Simulation summary

Within HISS, Se at the O position (Se_O) in m-HfO2 (O site with 3 Hf ligands, mean bond length 2.08 Å, net spin moment 0 μB when the charge is +6 and 1 μB when it is +5, metastable geometry at charge +5) (remark: it has rearranged away from the named sites; one charge is never the lowest (negative U); an unsure charge correction; such barriers missed their lab check, and real ones can be far lower) is found to have a Marcus barrier for electron capture in charge state +6 of 0.60 eV. Within r²SCAN, Pd at the Si position (Pd_Si) in α-quartz SiO2 (spin magnetic moments of 2 and 1 μB in charge states 0 and -1, respectively, metastable in charge state -1) (remark: the spin is unsure; a lower state was found; such barriers missed their lab check, and real ones can be far lower) is found to have a Marcus barrier for electron capture in charge state 0 of 2.42 eV and a Marcus activation energy for hole capture by the defect in charge state -1 of 0.43 eV. A Si–vacancy defect pair (Si_N–V_N) in β-Si3N4 (P6_3/m) (first N site 3-coordinate by Si, mean 1.73 Å, second N site 3-coordinate by Si, mean 1.74 Å, spin-only moments 0 μB (charge +2) and 1 μB (charge +1), charge +1 in a higher-lying local minimum) was studied in DD-r2SCAN (remark: such barriers missed their lab check, and real ones can be far lower), where its Marcus barrier for electron capture in charge state +2 equals 1.77 eV, its classical hole trapping barrier from configuration-coordinate potential energy curves, defect charge +1 before capture equals 1.89 eV and its Marcus activation energy for hole capture by the defect in charge state +1 equals 1.41 eV. In at a substitutional site (In_Si) in diamond cubic Si (Fd-3m) (spin-polarized, total moment 1 μB at charge state 0 and 0 μB at charge state -1) was studied in HISS (remark: from an extrapolated curve; such barriers missed their lab check, and real ones can be far lower), where its Marcus barrier for electron capture in charge state 0 equals 1.80 eV, its classical hole trapping barrier from configuration-coordinate potential energy curves, defect charge -1 before capture equals 0.01 eV and its Marcus activation energy for hole capture by the defect in charge state -1 equals 0.00 eV. Within HISS, a Ge interstitial (Ge_i) in zincblende Si0.5Ge0.5 (F-43m) (alloy with ordered site occupancy, spin-only moment 1 μ_B at charge state +1, 0 μ_B at charge state 0, higher-energy metastable configuration at charge state +1) (remark: one charge is never the lowest (negative U); the same atoms are lower as another defect; one vibration describes it poorly; such barriers missed their lab check, and real ones can be far lower) is found to have a Marcus barrier for electron capture in charge state +1 of 0.29 eV, a classical hole trapping barrier from configuration-coordinate potential energy curves, defect charge 0 before capture of 0.00 eV and a Marcus activation energy for hole capture by the defect in charge state 0 of 0.00 eV. A B–vacancy defect pair (B_Si–V_C) in 4H-SiC (h site of C, k site of Si, net magnetization 0 μB in the +1 charge state and 1 μB in the 0 charge state, +1 charge state in a metastable structure) was studied in HSE (remark: such barriers missed their lab check, and real ones can be far lower), where its Marcus barrier for electron capture in charge state +1 equals 0.17 eV, its classical hole trapping barrier from configuration-coordinate potential energy curves, defect charge 0 before capture equals 1.79 eV and its Marcus activation energy for hole capture by the defect in charge state 0 equals 1.42 eV. Within HISS, Mn at the La position (Mn_La) in A-La2O3 (spin magnetic moments of 3 and 4 μB in charge states +1 and 0, respectively, metastable in charge state 0) (remark: one charge is never the lowest (negative U); such barriers missed their lab check, and real ones can be far lower) is found to have a Marcus barrier for electron capture in charge state +1 of 0.86 eV. Zn on In's site in InGaZnO4 (P2/m) (with its cations ordered, on the In site with 6 O neighbours at a mean 2.19 Å, net spin 1 μB at charge 0 and 0 μB at charge -1, in a metastable form at charge -1) was studied in r²SCAN (remark: from an extrapolated curve; such barriers missed their lab check, and real ones can be far lower), where its Marcus barrier for electron capture in charge state 0 equals 0.84 eV, its classical hole trapping barrier from configuration-coordinate potential energy curves, defect charge -1 before capture equals 0.02 eV and its Marcus activation energy for hole capture by the defect in charge state -1 equals 0.02 eV. Within r²SCAN, W at the Ga position (W_Ga) in beta-Ga2O3 (C2/m) (Ga site with O coordination number 6 and average bond distance 2.00 Å, supercell moment 1 μB for charge +2, 2 μB for charge +1) (remark: the host also self-traps holes; from an extrapolated curve; such barriers missed their lab check, and real ones can be far lower) is found to have a Marcus activation energy for hole capture by the defect in charge state +1 of 0.48 eV. Within DD-r2SCAN, Ir at the Ga position (Ir_Ga) in wurtzite GaN (spin-polarized, total moment 0 μB at charge state +2 and 1 μB at charge state +1) (remark: such barriers missed their lab check, and real ones can be far lower) is found to have a Marcus barrier for electron capture in charge state +2 of 0.88 eV, a classical hole trapping barrier from configuration-coordinate potential energy curves, defect charge +1 before capture of 0.36 eV and a Marcus activation energy for hole capture by the defect in charge state +1 of 0.30 eV. Os at the Zr position (Os_Zr) in m-ZrO2 (spin magnetic moments of 0 and 1 μB in charge states -2 and -3, respectively, metastable in charge state -2) was studied in HISS (remark: a lower electronic state was found; one charge is never the lowest (negative U); one vibration describes it poorly; the host also self-traps holes; from an extrapolated curve; such barriers missed their lab check, and real ones can be far lower), where its Marcus activation energy for hole capture by the defect in charge state -3 equals 0.70 eV. Within HISS, Br at the O position (Br_O) in α-Al2O3 (spin magnetic moments of 1 and 0 μB in charge states +2 and +1, respectively, metastable in charge state +1) (remark: one charge is never the lowest (negative U); such barriers missed their lab check, and real ones can be far lower) is found to have a Marcus activation energy for hole capture by the defect in charge state +1 of 0.00 eV. A vacancy of Hf in HfSiO4 (I41/amd) (net spin 1 μB at charge -1 and 0 μB at charge -2) was studied in DD-r2SCAN (remark: one charge is never the lowest (negative U); the carrier changes its orbital on the way; such barriers missed their lab check, and real ones can be far lower), where its Marcus activation energy for hole capture by the defect in charge state -2 equals 0.12 eV. Within HISS, Li on In's site in bixbyite In2O3 (Ia-3) (on the In site with 6 O neighbours at a mean 2.19 Å, net spin 1 μB at charge +1 and 0 μB at charge 0) (remark: the same atoms are lower as another defect; the carrier changes its orbital on the way; the host also self-traps holes; such barriers missed their lab check, and real ones can be far lower) is found to have a Marcus activation energy for hole capture by the defect in charge state 0 of 0.00 eV. Pt at a substitutional site (Pt_Ge) in Ge-I (spin-polarized, total moment 1 μB at charge state +1 and 0 μB at charge state 0) was studied in DD-r2SCAN (remark: the spin is unsure; other motions may carry the capture; such barriers missed their lab check, and real ones can be far lower), where its Marcus barrier for electron capture in charge state +1 equals 0.82 eV.